First-principles data

silicon, substitutional Zn complexed with a C interstitial defect, spin state with total moment 0 μB for defect charge 0 and 1 μB for defect charge -1, metastable form of the defect at charge -1 by HSE06 hybrid DFT (remark: it has rearranged away from the named sites; the same atoms are lower as another defect; one charge would lose its carrier to a band; such energies were too low in their lab check) => E_em for hole capture at q = -1 (vertical, if radiative) 1.11 eV
amorphous SiO_x (x = 1.5) in a supercell of composition Si44O66, reaction Si-O + HCl → Si-Cl + H-O of one molecule with one Si-O bond, for a single 1.66 Å bond selected for its low transition-state energy, attacked Si coordinated by 3 O and 1 Si, leaving O by 2 Si, Si–O–Si angle 121° by r²SCAN on r²SCAN+rVV10 geometries (remark: not checked against measurements; the glass is a bond-switching model) => energy of the molecular precursor state relative to the gas-phase molecule plus the empty glass 0.19 eV
Ti2CN (I41/amd, No. 141), Pt diffusion via vacancies, ordered alloy, substitutional on the Ti site, paired with a Ti vacancy by r2SCAN meta-GGA => Bader charge on Pt in the most stable configuration 0.66 e, magnetic moment of Pt in the lowest-energy state 0 μB, relaxation volume Ω_rel of the lowest-energy state 0.6 Å³, nearest platinum-carbon separation in the lowest-energy state 2.10 angstrom, nearest platinum-nitrogen separation in the lowest-energy state 2.14 angstrom
reaction Rh(C2H4)2(Cp)* → Rh(C2H4)2* + (Cp)* on Rh(211) precovered with 7.9 O per nm², A = 1.78 nm² by harmonic transition-state theory on RPBE//rev-vdW-DF2 (remark: the layer rearranges into a higher form than its reference, and a lower one may exist; only an estimate, as no saddle converged; may be too fast, as any rise to the separated fragments isn't counted) => base-10 logarithm of the reaction probability per incident gas molecule at 300 °C, if not blocked by the layer -24.6
gallium arsenide, W substitutional on Ga, charge +1, spin 1, about Td symmetry, nucleus: As with 4 Ga at 2.45 to 2.46 Å, 6.18 Å from the atom with the most spin, mean of 12 alike by PBEsol on HSE06 geometries => quadrupole coupling constant e²qQ/h of ⁷⁵As 11.8 MHz, spin density integrated over the atom's Voronoi cell 0.004 electrons
interstitial O in amorphous InGaZnO4 (cooled at 270 K/ps), at a site where it rests at charge 0 as a peroxide ion, with O bonded to In at 2.15 Å, In at 2.21 Å, Zn at 2.36 Å, and O bonded to Zn at 1.99 Å, Zn at 2.12 Å by HSE06 (relaxed in HSE06) (remark: a learned potential made the glass; not checked against measurements, and a related check on crystals missed; one site in one model; a lower form of another sort isn't counted) => effective electron–electron correlation energy U -0.97 eV
uncovered (0001) face of ruthenium, band of the C-C stretch of CH bonded to two C and Ru (mixed with the skeletal bend at Ru bonded to two C and 9 Ru; bend of CH bonded to two C and Ru; the 3rd highest in wavenumber of 4 such; one mode per cell) at the reacting site after the step C5H5* → C5H4* + H* (earlier: Cp is adsorbed alone), simulation cell of 1.0 nm² by DFT (PBEsol) (remark: the product may have lower forms) => mean bond length ⟨r⟩ of the stretching bonds 1.467 angstrom
[Ce(C2H7O7P2)(H2O)6]²⁺(aq), square antiprismatic, doublet, ligand bound by 2 phosphoryl O, protonated at alcohol O and phosphoryl O ×3; ligand, in any protonation state: 1-hydroxyethane-1,1-diphosphonate by ωB97M-V/SMD//B3LYP-D4 with no outer waters => Ce IAO atomic charge 1.50 e, q_IAO(1-hydroxyethane-1,1-diphosphonate) -0.40 e, average IAO charge per water ligand 0.15 e, max q_IAO(H) 0.451 e, Ce spin population 1.00
shorted capacitor of monoclinic (P21/c) ZrO2 (001) between Ni(001) electrodes, 8 cation monolayers, lattice of the polar phase, twofold axis a pointing along the polar phase's long axis, fcc Ni pseudomorphically strained to the film, abrupt interfaces, one domain by r²SCAN+rVV10 (remark: not checked against measurements) => lower principal epitaxial strain of the electrode on the film (tensile positive) -2.8 %, maximum principal strain of the electrode matched to the film (tensile positive) 1.3 %
gallium phosphide (F-43m, No. 216), P recoil, primary knock-on atom with 4 bonds to Ga, initial kinetic energy 14.3 eV, directed along [0.75 0.4 1], 54° from head-on with a bonded neighbor, aimed 1.3 Å wide of the P atom 3.6 Å ahead, one 144-atom simulation at 0 K by HSE06 on r²SCAN geometries (remark: not checked against measurements) => total formation energy of the relaxed residual defects 3.70 eV
dimerized Ge(100) (2×1) with a monolayer of H, one on each dimer atom, Si atom (in Cl3Si; bonded to 3 Cl, and to Ge of the surface) of the adsorbed product of the step Ge-H* + SiCl4 → Ge-SiCl3* + HCl, adsorbed at a surface density of 0.78 × 10¹⁴ per cm² by r²SCAN on r²SCAN+rVV10 geometries (remark: the product may have lower forms) => initial-state Bader charge of Si (no core hole) 2.15 e, QTAIM charge of Si in the presence of the core hole, including the hole's charge 1.52 e, extra electrons in the adsorbate's Bader volumes with the core hole relative to the ground state (overestimate of charge transfer) 0.65
GaAl3P4 (P-43m, No. 215), Pb substitutional on Ga, alloy with ordered site occupancies by HSE06 hybrid DFT (remark: this method missed its lab check on levels) => no-phonon line energy for hole trapping by the defect in charge state 0 1.76 eV, reorganization energy for hole capture by the q = 0 defect 0.27 eV, average phonon energy for hole capture in charge state 0 39 meV, lower bound on the electron–phonon coupling strength (Huang–Rhys S) for hole capture at defect charge 0 6.8, classical NMP hole-capture barrier (initial charge state 0) 2.09 eV, peak photon energy emitted if hole capture by the 0 charge state is radiative 1.49 eV
OsAl (Pm-3m, No. 221), diffusion of interstitial P by RPBE on rescaled r²SCAN geometries (remark: not checked against measurements) => classical energy barrier to three-dimensional migration (no ZPE) 0.52 eV, E_m for 3D diffusion (incl. r2SCAN ZPE) 0.49 eV
2H-molybdenum disulfide, Ta substitutional on Mo complexed with a S-site vacancy, 2H polytype, at the measured lattice, charge -1, atom: Mo with 5 S at 2.38 to 2.40 Å, 2.4 Å from the defect by r2SCAN meta-GGA (remark: the vacancy's electrons may be shared out unevenly) => ground-state partial charge on molybdenum from Bader analysis 1.00 e, defect-induced change in the Bader charge on molybdenum -0.24 e
Si dangling bond (backed by three C) with added NH2 near the interface of nitrided SiO2 on the polar faces of 4H-SiC, 0.7 Å into 4H-SiC from interface 1, Si face (0001) of 4H-SiC against nitrided SiO2 by HSE06 hybrid DFT (remark: one site in one model; the passivant also bonds to other atoms; its rebonding leaves an atom further out short of a bond; its depth differs with its charge; this method missed its lab check) => isotropic HFCC (29Si) of the atom with the largest spin population, charge state +1 -323.9 MHz
post-reactive complex for Rh(CH3)Cl2 + Al(CH3)3 → Rh(CH3)2Cl + Al(CH3)2Cl (ligand exchange, gas phase), 2S+1 = 3 by PW6B95-D3(BJ)//ωB97X-D3(BJ) (remark: not checked against measurements) => enthalpy change from the free reactants at 298 K -194.9 kJ mol⁻¹
amorphous Hf2Si2O5N2, reaction Hf-N + H2 → Hf-H + H-N of one molecule with one Hf-N bond, at one 2.05 Å bond picked for a low product, with the attacked Hf bonded to 3 N and 3 O, and the leaving N to 1 Si and 2 Hf at angles of 116° and 130° to the bond by rev-vdW-DF2 on r²SCAN+rVV10 geometries (remark: not checked against measurements; a learned potential made the glass; the search is unsure in glasses with a metal) => energy of the molecular precursor state relative to the gas-phase molecule plus the empty glass 0.43 eV
Cl-terminated Ge(001)-(2×1), reaction GeCl2(g) + Cl* → GeCl3* (insertion in a surface bond) at a surface Sn atom next to Ge, surface supercell of 2.56 nm² by r²SCAN+rVV10 (remark: not checked against measurements) => adsorption energy of the reactant before it reacts (negative values mean binding) -0.47 eV, E_rxn (product vs. separated reactants) -0.82 eV
sigma-9 (221)[1-10] symmetric tilt grain boundary in bcc Mo containing Pd, Γ = 1/0.89 atoms/nm² by r2SCAN meta-GGA (remark: this method missed its lab check) => segregation energy at the preferred site with respect to the substitutional position in bulk Mo (negative = exothermic) -1.51 eV
SiH3N(CH3)2 adsorbed on Si-terminated CoSi2(111) precovered with 1.3 iPr-amd per nm², 1.49 nm² cell, iPr-amd: N,N'-diisopropylacetamidinate by RPBE//rev-vdW-DF2 (remark: the same calculation in rev-vdW-DF2 missed its lab check on clean surfaces; it may split as it lands) => adsorption energy E_ads (negative = bound) 1.79 eV
gallium nitride, Ca substitutional on Ga complexed with a N-site vacancy, charge 0, atom: Ca with 3 N at 2.22 to 2.25 Å, part of the defect by r2SCAN meta-GGA (remark: the vacancy's electrons may be shared out unevenly) => ground-state partial charge on calcium from Bader analysis 1.41 e
amorphous HfO2 surface at a coverage of 6.7 OH per nm², I atom (bonded to Ti; accepting 2 H bonds from O; one of 3 alike) of intact adsorbed TiI4, adsorbed at a surface density of 0.84 × 10¹⁴ per cm² by HSE06 ΔSCF on r²SCAN+rVV10 geometries (remark: its lab check passed, but had no case like this; one small patch, and a learned potential made the glass) => I 3d5/2 binding energy (referenced to the vacuum level of the adsorbate-free surface, calibrated to one measured line) 623.63 eV
first transition state of Si-Ge bond breaking in the wet etching of SiGe by aqueous HF2⁻ (cluster model SiF3-Ge(SiH3)3), 3 further explicit waters, etchant at 1 mol/L, associative path; at this point: Si-F forms by B3LYP-D4/C-PCM (remark: the vibrations don't confirm a saddle) => length of the Si–Ge bond to the leaving group 2.369 angstrom, magnitude of the imaginary vibrational frequency 15 cm⁻¹, interatomic distance r(Si-F) for the developing bond 2.382 angstrom, attack angle relative to the bond to the leaving group 79 °
zinc-blende ZnS (F-43m), Si migration by the vacancy mechanism, path: the lowest for long-range travel, on Zn's site, paired with a vacancy of Zn, charge 0 by r2SCAN meta-GGA (remark: not checked against measurements) => lowest principal value of the elastic dipole difference, saddle point minus orientation-averaged ground state (positive = expansive) -7.3 eV, intermediate principal component of the activation elastic dipole, saddle point minus orientation-averaged ground state (positive if it expands the crystal) -5.1 eV, ΔP_max, largest principal elastic dipole of the transition state after subtracting the orientation-averaged ground-state dipole (positive for dilatation of the crystal) 1.8 eV